Simulation summary

HSE06 gives a complex of a C atom occupying an O lattice site and an O vacancy defect (C_{O}–Vac_{O}) in β-gallium sesquioxide in C2/m, no. 12 (on the O site with 3 Ga neighbours at a mean 1.91 Å and the O site with 4 Ga neighbours at a mean 2.01 Å, net spin 1 μB at charge -1 and 0 μB at charge -2, in a metastable form at charge -2) (remark: one charge is never the lowest (negative U); such barriers missed their lab check, and real ones can be far lower) a classical electron capture barrier at charge -1 from the configuration coordinate diagram of 0.13 eV and a Marcus activation energy for electron capture by the defect in charge state -1 of 0.12 eV.
PBEsol ΔSCF on HSE06 geometries predicts that an O atom (bonded to 2 Si at 1.63 to 1.66 Å with an angle of 131°; 1.5 Å from the defect's centre; 5.4 Å into the amorphous SiO2 from the interface) at interstitial H (charge +1; 4.1 Å into the amorphous SiO2 from the interface) in a stack of bilayer of a-SiO2 on top of a-InGaZnO4 (remark: atoms' shifts narrowly missed their lab check; one small model of the interface) has an O 1s core-level shift (CLS) referenced to the same atom in the defect-free cell of 1.55 eV, an O 1s core-level shift in the initial-state approximation, with respect to the same atom in the absence of the defect of 1.72 eV and a final-state (screening) contribution to the O 1s binding energy shift relative to the same atom in the defect-free structure of -0.17 eV.
B3LYP-D4/C-PCM predicts that the first activated complex formed when an aqueous HF2⁻ ion breaks the silicon–germanium bond of the SiGe model compound Si(GeH3)(OH)2-GeH3 (6 further explicit waters, etchant at 1 mol/L, associative path; at this point: Si-F forms) has a length of the Si–Ge bond to the leaving group of 2.389 Å, a magnitude of the unstable-mode frequency of 88 cm^-1, a bond-forming Si–F distance of 2.212 Å and an entering group–reaction centre–leaving group angle of 79 degrees.
r2SCAN predicts that Nb in Im-3m (in shear on (112) along [11-1], other stresses relaxed) (remark: the structure may change to another form before the highest stress) has a strain along the plane normal under 8.8% shear of 3.6 %, a strain along the plane normal under 10.5% shear of 4.0 %, a strain along the plane normal under 14% shear of 4.5 %, a strain along the plane normal under 17.5% shear of 5.0 %, a strain along the plane normal under 21% shear of 5.5 % and a strain along the plane normal under 24.5% shear of 5.9 %.
r2SCAN predicts that an O atom (bonded to 2 In and 2 Zn; 2.83 Å from the defect) at two interstitial H from a split H2 (charge 0; as one H on metal and a hydroxyl; the metals nearest to either H are Zn at 1.6 Å, Zn at 1.9 Å, Ga at 2.3 Å, Zn at 2.5 Å and In at 2.7 Å) in a-In–Ga–Zn–O with cation ratio In:Ga:Zn = 3:1:2 (remark: such values missed their lab check; a learned potential made the glass; includes a lasting rearrangement of the glass; the sign means little, as η is near 1) has a NQCC C_Q for ¹⁷O of -1.14 MHz and a η_Q of 0.91.
rev-vdW-DF2 gives the reaction Rh(EtCp)(cod)* → Rh(cod)* + (EtCp)* on Rh(111) precovered with 5.7 NH per nm² (1.57 nm² cell, cod: 1,5-cyclooctadiene) (remark: this method missed its lab check on clean surfaces' barriers; the saddle is mainly another motion than the bond's breaking) an energy barrier for the surface reaction from the adsorbed initial state of 1.24 eV.
r²SCAN+rVV10 predicts that a single Nb atom adsorbed on clean InAs(110) (remark: this method missed its lab check on metal adatoms; the adatom is metastable, as it's lower once it enters or rearranges the surface; it lies within the top layers, so is no ordinary adatom; functionals disagree on its spin) has a ΔE_ads from the free atom (negative = exothermic) of -3.641 eV.
LAK ΔSCF on r²SCAN geometries predicts that a Zn atom (neighbours O at 1.91, 1.99 and 2.07 Å; H at 1.62 Å; nearest metal Zn at 2.74 Å; 1.62 Å from the defect) at interstitial H (charge -1; as H on metal; nearest metals Zn at 1.6 Å, Zn at 1.7 Å, Zn at 2.0 Å, Zn at 2.6 Å and Zn at 3.4 Å) in amorphous In-Zn oxide (In:Zn = 1:3) (remark: not checked against measurements; a learned potential made the glass; usually not the lowest form at this charge; without the cell's charged background, about 0.2 eV higher per unit of positive charge) has a Zn 2p core-level binding energy shift relative to the Zn average in the defect-free film of -0.13 eV.
HSE06 predicts that an N dangling bond (backed by two Ga and one Al) with added F near the interface of Si3N4 on the polar faces of Al0.25Ga0.75N (1.0 Å into the Al0.25Ga0.75N from interface 2, the N face, (000-1), of Al0.25Ga0.75N against Si3N4) (remark: one site in one model; a nearby site is lower; a lower state of another sort isn't counted; the site was built around H, so may be tight; a lower structure may be missing; the passivant doesn't stay bonded at the defect; the defect moves or rebonds away from this site; its depth differs with its charge; not checked against measurements) has an energy required to remove the F atom to a free neutral atom at fixed defect charge 0 of 3.47 eV.
HSE06 on r²SCAN geometries gives heavily magnesium-doped GaSb (F-43m, 1.1×10²¹ dopant atoms/cm³ on 6.25% of the gallium sites) (periodic array of neutral dopants, at the undoped r2SCAN+rVV10 lattice, no spin-orbit coupling) (remark: not checked against measurements) an energy difference between the valence band edge and the Fermi level (E_v − E_F) of 0.359 eV and an ε_c − ε_F of 1.246 eV.
RPBE//r²SCAN+rVV10 predicts that the etch step *Ga + *NH2 + HCl(g) + H2O(g) → *Ga-Cl + H2O(g) + NH3(g) (HCl turning NH2 into NH3, with H2O as the proton's relay) on GaN(10-10), with one NH2 on each top Ga and one H on each top N (0.99 nm² cell) (remark: not checked against measurements) has a total adsorption energy of the two co-adsorbed reactants (negative for exothermic adsorption) of -0.33 eV, a reaction energy from separated reactants to separated products of -0.97 eV, a ΔE_rxn (separated reactants → separated products, best site found) of -1.06 eV, an energy of the adsorbed products relative to the separated reactants of -1.10 eV and an energy required to desorb both gaseous products of 0.14 eV.
HSE06 gives H_i close to the Ge(001)–HfO2 boundary (0.5 Å into the Ge from interface 2, the lower (001) face of Ge against HfO2, bonded to 1 O at charge +1, bonded to 1 O at charge -1) (remark: one site in one model; the H stays a proton, with its electrons on the stack's own atoms; its depth differs with its charge; this method missed its lab check) a Hubbard U of the defect level, U_eff, with q = 0 as the middle charge state of -4.84 eV.
harmonic transition-state theory on RPBE//rev-vdW-DF2 gives the reaction Mo(CH2CHCH2)Cp(CO)2* → MoCp(CO)2* + CH2CHCH2* on Mo(110) precovered with 4.6 O per nm² (1.75 nm² cell) (remark: may be too fast, as any rise to the separated fragments isn't counted) a 200 °C forward rate constant, log10(k/s⁻¹) of 8.2, a 300 °C forward rate constant, log10(k/s⁻¹) of 9.0 and a 400 °C forward rate constant, log10(k/s⁻¹) of 9.6.
r2SCAN predicts that a complex of a Mg atom occupying a B lattice site and a H interstitial defect (Mg_{B}–H_{i}) in boron nitride in F-43m, no. 216 (in its lowest form at each charge) (remark: one charge would lose its carrier to a band; not checked against measurements) has a (0/+) thermodynamic transition level above the valence band edge of -0.24 eV, a d(E_T − E_V)/dp, +1/0 level of 0 meV/GPa and a pressure coefficient of the depth of the (+1/0) charge transition level below the conduction band edge of 4 meV/GPa.
r²SCAN with half a core hole gives an O atom (neighbours Ga at 1.93 Å (which has 4 O), Ga at 1.93 Å (4 O), Zn at 1.99 Å (4 O), Zn at 2.16 Å (4 O); 1.76 Å from the defect) at an O vacancy (charge +2; the missing O was bonded to 1 In, 1 Ga and 2 Zn; nearest metals Ga at 2.0 Å, Zn at 2.1 Å, Zn at 2.5 Å, In at 2.7 Å and Ga at 3.5 Å) in a-In–Ga–Zn–O with cation ratio In:Ga:Zn = 1:3:2 (remark: such values missed their lab check; a learned potential made the glass; includes a lasting rearrangement of the glass) a change in oxygen K-edge X-ray absorption onset energy from that of the same atom without the defect of 0.24 eV and an O K-edge XAS centroid shift vs. the same atom in the defect-free structure of -0.18 eV.
r²SCAN+rVV10 on rev-vdW-DF2 geometries predicts that an ordered monolayer of the amine C8H19N (R-NH2 → RNH2*, R = octyl) on bare (110)-oriented RuAl surface (3.19 molecules per nm², 2 per cell) (remark: this kind of calculation missed its lab check; r2SCAN+rVV10's magnetism here may be an artefact; such changes were mostly too negative) has a ΔWF upon coating of -2.38 eV.